DFT results

Q: What does transition-state theory on r2SCAN+rVV10 give for the reaction Si2H6(g) → Si2H5* + H* (dissociative adsorption) at the two atoms of one dimer (bare Si and bare Si) on clean Si(001)-(2×1) surface with a nearby Ge atom in the nearest equivalent top site without a bond to the reaction site (lateral cell area of 2.36 nm²) (remark: this method missed its lab check on barriers)?
A: The log10 of the rate constant in s⁻¹ from the adsorbed state at 800 °C is 10.7 and the log10 of the rate constant in s⁻¹ from the adsorbed state at 1000 °C is 10.8.

Q: What does transition-state theory on RPBE//r2SCAN+rVV10 give for the reaction O-H* + (O)2BCl* → (O)3B* + HCl (later ligand exchange; following O-H* + BCl3 → O-BCl2* + HCl and then O-H* + O-BCl2* → (O)2BCl* + HCl; the grafted B is bonded to two O of the surface) on amorphous SiO2 with 4.1 OH per nm² (1.45 nm² cell) (remark: r2SCAN+rVV10 missed its lab check on barriers; may be largely strain; one patch of a glass that a learned potential made)?
A: The log₁₀ of the first-order rate constant for crossing the barrier from the start of the path, in s⁻¹, at 100 °C is -12.8, the log₁₀ of the first-order rate constant for crossing the barrier from the start of the path, in s⁻¹, at 200 °C is -7.5, the log₁₀ of the first-order rate constant for crossing the barrier from the start of the path, in s⁻¹, at 300 °C is -4.1 and the log₁₀ of the first-order rate constant for crossing the barrier from the start of the path, in s⁻¹, at 400 °C is -1.7.

Q: What does transition-state theory on RPBE//r2SCAN+rVV10 give for the etch step (*Si)SiF3 → *SiF + SiF2(g) (SiF2 leaving) on Si(111), with one H on each top Si atom (1.15 nm² cell) (remark: r2SCAN+rVV10 missed its lab check on barriers; the products lie above the transition state)?
A: The log10 of the rate constant for crossing the barrier (in s⁻¹) at 25 °C is -21.9, the log10 of the rate constant for crossing the barrier (in s⁻¹) at 250 °C is -6.8 and the log10 of the rate constant for crossing the barrier (in s⁻¹) at 600 °C is 1.3.